First-principles data

## Mg6Ga2N [Fm-3m]
SCAN+rVV10 results
average volume per atom: 17 A^3/atom

## In2AuPd [Fm-3m]
OFR2 results
DOS within ~0.2 eV of EF: 0.250 states/eV per atom
mean Fermi speed: 11.35 10⁵ m/s

## Mg6GeO8 [Fm-3m]
mBJ results
average electron effective mass: 0.46 m_0

## Mn2VTa [Cmmm]
r²SCAN results
DOS within ~0.4 eV of EF: 0.337 states/eV per atom
max. Γ phonon freq. (computed cell): 350.8 cm-1

## MoVSe3Te [P3m1], same cell size and shape as TaMoSe3Te
r²SCAN results
DOS within ~0.2 eV of EF: 0.140 states/eV per atom
spin polarisation of the electronic states near the Fermi level: 56.81 %
largest local spin magnetic moment μ_spin: 1.194 Bohr magnetons

## AlB2N3 [P63mc]
DFT-LDA results
average volume per atom: 7 A^3/atom

## NaCs2AsCl6 [Fm-3m]
r²SCAN-L results
average volume per atom: 28 A^3/atom

## Nb3B4 [Immm], +3% [010]/[001] shear strain
r²SCAN results
DOS within ~0.2 eV of EF: 0.285 states/eV per atom
strain-induced change in total energy: 7.063 meV per atom
shearing stress (τ): 7.191 GPa

## RbKCaSnO4 [P2/m], +3% biaxial strain in the (001) plane, other dimensions held
r²SCAN+rVV10+SOC results
calculated Eg: 2.5 eV

## cesium hexafluoroscandate (Cs3ScF6) [I4/m]
DD-r²SCANH results
calculated Eg: 11.5 eV

## TlCsO2 [R-3m], -1.5% (0001) biaxial strain
GGA-PBEsol results
remark: without LO-TO splitting
top zone-centre optical mode: 412 cm-1

## PtHfSi [P-62m]
GGA-PBEsol results
bulk modulus: 205 GPa